First-principles data

[LAK on r2SCAN geometries] amorphous In-Ga-Zn-O (In:Ga:Zn = 3:1:1), In atom (neighbours O at 2.13, 2.14, 2.15, 2.18, 2.31 and 2.31 Å; nearest metal In at 3.19 Å; 4.79 Å from the defect) at an O vacancy (charge +1; the missing O was bonded to 4 In; nearest metals In at 1.9 Å, In at 2.1 Å, In at 2.3 Å, In at 2.8 Å and Zn at 3.8 Å) (remark: a learned potential made the glass; the structure isn't a minimum in HSE06; this form is never the stable one in HSE06): integrated s spin density within the atom's PAW sphere = 0.002 electrons, np↑ − np↓ within the atomic PAW sphere = 0.001 electrons, local d spin magnetization in the PAW sphere = 0.001 electrons
[LAK on r2SCAN geometries] amorphous gallium zinc oxide with an atomic Ga:Zn ratio of 1:5, O atom (neighbours Zn at 1.91 Å (which has 3 O), Zn at 1.93 Å (3 O), Zn at 2.01 Å (3 O), Zn at 2.03 Å (4 O); 2.99 Å from the defect) at an O vacancy (charge +1; the missing O was bonded to 5 Zn; nearest metals Zn at 2.2 Å, Zn at 2.2 Å, Zn at 2.3 Å, Zn at 2.4 Å and Zn at 2.7 Å) (remark: a learned potential made the glass; it may ionize in a larger cell; this form is never the stable one in HSE06): integrated s spin density within the atom's PAW sphere = 0.009 electrons, np↑ − np↓ within the atomic PAW sphere = 0.042 electrons
[HSE06 on r2SCAN geometries] low-density non-crystalline InGaZnO₄ (mass density 5.24 g/cm³), O atom (neighbours Zn at 1.93 Å (which has 4 O), In at 2.01 Å (3 O), In at 2.12 Å (5 O); 2.68 Å from the defect) at an O vacancy (charge +1; the missing O was bonded to 3 In and 1 Zn; nearest metals In at 1.6 Å, In at 2.0 Å, In at 2.8 Å, Zn at 2.8 Å and Zn at 3.3 Å) (remark: a learned potential made the glass; this form is never the stable one in HSE06): integrated s spin density within the atom's PAW sphere = 0.005 electrons, np↑ − np↓ within the atomic PAW sphere = 0.089 electrons
[HSE06 on r2SCAN geometries] amorphous indium gallium oxide with an atomic In:Ga ratio of 1:5, Ga atom (neighbours O at 1.84, 1.90, 1.91 and 2.18 Å; nearest metal Ga at 2.69 Å; 1.83 Å from the defect) with the most spin in its sphere at an O vacancy (charge +1; the missing O was bonded to 3 Ga; nearest metals Ga at 1.2 Å, Ga at 1.8 Å, Ga at 3.3 Å, Ga at 3.6 Å and Ga at 3.6 Å) (remark: a learned potential made the glass; this form is never the stable one in HSE06): integrated s spin density within the atom's PAW sphere = 0.087 electrons, np↑ − np↓ within the atomic PAW sphere = 0.070 electrons, local d spin magnetization in the PAW sphere = 0.011 electrons
[DFT-r2SCAN] amorphous In-Ga-Zn-O (In:Ga:Zn = 1:3:6), O atom (neighbours Zn at 1.94 Å (which has 4 O), Zn at 2.00 Å (4 O), Zn at 2.02 Å (4 O), Zn at 2.15 Å (5 O); 2.38 Å from the defect) with the most spin in its sphere at interstitial H (charge 0; as H on metal; nearest metals Zn at 1.7 Å, Zn at 1.7 Å, Zn at 2.6 Å, Zn at 3.3 Å and Ga at 3.4 Å) (remark: a learned potential made the glass; the structure isn't a minimum in HSE06; this form is never the stable one in HSE06): integrated s spin density within the atom's PAW sphere = 0.006 electrons, np↑ − np↓ within the atomic PAW sphere = 0.252 electrons
[LAK on r2SCAN geometries] amorphous In-Ga-Zn-O (In:Ga:Zn = 3:1:2), Ga atom (neighbours O at 1.84, 1.85, 1.86 and 2.03 Å; nearest metal Ga at 2.82 Å; 1.96 Å from the defect) at an O vacancy holding one H (charge 0; as H on metal; the missing O was bonded to 2 In, 1 Ga and 1 Zn; nearest metals Zn at 1.9 Å, Ga at 2.0 Å, In at 2.1 Å, In at 2.2 Å and Ga at 3.7 Å) (remark: a learned potential made the glass; it may ionize in a larger cell; this form is never the stable one in HSE06): integrated s spin density within the atom's PAW sphere = 0.006 electrons, np↑ − np↓ within the atomic PAW sphere = 0.008 electrons, local d spin magnetization in the PAW sphere = 0.007 electrons
[LAK on r2SCAN geometries] amorphous In-Ga-Zn-O (In:Ga:Zn = 1:4:1), Ga atom (neighbours O at 1.82, 1.86, 1.88 and 1.88 Å; nearest metal Ga at 2.82 Å; 4.3 Å from the defect) at an O vacancy (charge +1; the missing O was bonded to 1 In and 3 Ga; nearest metals Ga at 1.8 Å, Ga at 2.1 Å, Ga at 2.5 Å, In at 2.5 Å and Ga at 3.2 Å) (remark: a learned potential made the glass; this form is never the stable one in HSE06): integrated s spin density within the atom's PAW sphere = 0.001 electrons, np↑ − np↓ within the atomic PAW sphere = 0.001 electrons, local d spin magnetization in the PAW sphere = 0.001 electrons
[DFT-r2SCAN] amorphous In-Ga-Zn-O (In:Ga:Zn = 1:3:2), Zn atom (neighbours O at 2.02, 2.07, 2.12, 2.12 and 2.15 Å; nearest metal Zn at 3.02 Å; 4.41 Å from the defect) at interstitial H (charge 0; as H on metal; nearest metals Zn at 1.6 Å, Ga at 2.5 Å, Zn at 2.8 Å, Ga at 3.0 Å and In at 3.2 Å) (remark: a learned potential made the glass; the structure isn't a minimum in HSE06; this form is never the stable one in HSE06): integrated s spin density within the atom's PAW sphere = -0.001 electrons, np↑ − np↓ within the atomic PAW sphere = 0.000 electrons, local d spin magnetization in the PAW sphere = 0.003 electrons
[DFT-r2SCAN] amorphous Ga-Zn oxide (Ga:Zn = 5:1), Ga atom (neighbours O at 1.82, 1.85, 1.87 and 1.87 Å; nearest metal Ga at 3.02 Å; 4.5 Å from the defect) at an O vacancy holding one H (charge 0; as H on metal; the missing O was bonded to 2 Ga and 1 Zn; nearest metals Ga at 1.8 Å, Zn at 2.0 Å, Ga at 2.2 Å, Ga at 2.6 Å and Ga at 2.8 Å) (remark: a learned potential made the glass; this form is never the stable one in HSE06): integrated s spin density within the atom's PAW sphere = 0.004 electrons, np↑ − np↓ within the atomic PAW sphere = 0.003 electrons, local d spin magnetization in the PAW sphere = 0.001 electrons
[DFT-r2SCAN] Ga₂O₃ with an amorphous structure, Ga atom (neighbours O at 1.85, 1.89, 1.93 and 1.97 Å; nearest metal Ga at 2.87 Å; 2.0 Å from the defect) at an O vacancy (charge +1; the missing O was bonded to 3 Ga; nearest metals Ga at 1.7 Å, Ga at 2.0 Å, Ga at 2.3 Å, Ga at 3.1 Å and Ga at 3.6 Å) (remark: a learned potential made the glass; this form is never the stable one in HSE06): integrated s spin density within the atom's PAW sphere = 0.014 electrons, np↑ − np↓ within the atomic PAW sphere = 0.016 electrons, local d spin magnetization in the PAW sphere = 0.010 electrons
[HSE06 on r2SCAN geometries] amorphous gallium zinc oxide with an atomic Ga:Zn ratio of 1:1, O atom (neighbours Ga at 1.83 Å (which has 4 O), Ga at 1.94 Å (4 O), Zn at 2.05 Å (4 O); 2.64 Å from the defect) at an O vacancy (charge +1; the missing O was bonded to 2 Ga and 1 Zn; nearest metals Ga at 1.6 Å, Ga at 1.8 Å, Zn at 2.5 Å, Ga at 3.0 Å and Zn at 3.3 Å) (remark: a learned potential made the glass; this form is never the stable one in HSE06): integrated s spin density within the atom's PAW sphere = 0.011 electrons, np↑ − np↓ within the atomic PAW sphere = 0.114 electrons
[LAK on r2SCAN geometries] amorphous In-Zn oxide (In:Zn = 2:1), In atom (neighbours O at 2.08, 2.08, 2.12, 2.14 and 2.18 Å; nearest metal Zn at 3.09 Å; 4.63 Å from the defect) at an O vacancy (charge +1; the missing O was bonded to 3 In; nearest metals In at 2.0 Å, In at 2.1 Å, In at 2.9 Å, In at 3.2 Å and In at 3.7 Å) (remark: a learned potential made the glass; it may ionize in a larger cell; this form is never the stable one in HSE06): integrated s spin density within the atom's PAW sphere = 0.004 electrons, np↑ − np↓ within the atomic PAW sphere = 0.001 electrons, local d spin magnetization in the PAW sphere = 0.000 electrons
[LAK on r2SCAN geometries] amorphous indium zinc oxide with an atomic In:Zn ratio of 1:3, In atom (neighbours O at 2.12, 2.16, 2.21, 2.23, 2.28 and 2.28 Å; nearest metal Zn at 3.05 Å; 3.59 Å from the defect) at an O vacancy (charge +1; the missing O was bonded to 2 In and 1 Zn; nearest metals Zn at 1.8 Å, In at 2.2 Å, In at 2.3 Å, Zn at 3.2 Å and Zn at 3.3 Å) (remark: a learned potential made the glass; it may ionize in a larger cell; this form is never the stable one in HSE06): integrated s spin density within the atom's PAW sphere = 0.002 electrons, np↑ − np↓ within the atomic PAW sphere = 0.000 electrons, local d spin magnetization in the PAW sphere = 0.000 electrons
[DFT-r2SCAN] amorphous indium gallium oxide with an atomic In:Ga ratio of 1:2, In atom (neighbours O at 2.09, 2.09 and 2.28 Å; nearest metal Ga at 3.04 Å; 2.22 Å from the defect) with the most spin in its sphere at an O vacancy holding one H (charge 0; as H on metal; the missing O was bonded to 2 In and 1 Ga; nearest metals Ga at 1.8 Å, In at 2.2 Å, In at 2.3 Å, Ga at 3.0 Å and Ga at 3.4 Å) (remark: a learned potential made the glass; this form is never the stable one in HSE06): integrated s spin density within the atom's PAW sphere = 0.236 electrons, np↑ − np↓ within the atomic PAW sphere = 0.098 electrons, local d spin magnetization in the PAW sphere = -0.002 electrons
[DFT-r2SCAN] amorphous In-Ga-Zn-O (In:Ga:Zn = 1:1:4), O atom (neighbours Ga at 1.82 Å (which has 3 O), In at 2.07 Å (5 O), Zn at 2.11 Å (4 O); 4.0 Å from the defect) at an O vacancy holding one H (charge 0; as H on metal; the missing O was bonded to 2 Ga and 2 Zn; nearest metals Zn at 1.4 Å, Ga at 1.9 Å, Ga at 2.3 Å, Zn at 2.6 Å and Zn at 3.0 Å) (remark: a learned potential made the glass; this form is never the stable one in HSE06): integrated s spin density within the atom's PAW sphere = 0.005 electrons, np↑ − np↓ within the atomic PAW sphere = 0.117 electrons
[LAK on r2SCAN geometries] amorphous gallium zinc oxide with an atomic Ga:Zn ratio of 1:2, Ga atom (neighbours O at 1.85, 1.87 and 1.95 Å; nearest metal Zn at 2.81 Å; 1.97 Å from the defect) with the most spin in its sphere at an O vacancy holding one H (charge 0; as H on metal; the missing O was bonded to 2 Ga and 1 Zn; nearest metals Zn at 1.9 Å, Ga at 2.0 Å, Ga at 2.0 Å, Zn at 2.5 Å and Ga at 3.3 Å) (remark: a learned potential made the glass; it may ionize in a larger cell; this form is never the stable one in HSE06): integrated s spin density within the atom's PAW sphere = 0.125 electrons, np↑ − np↓ within the atomic PAW sphere = 0.111 electrons, local d spin magnetization in the PAW sphere = 0.010 electrons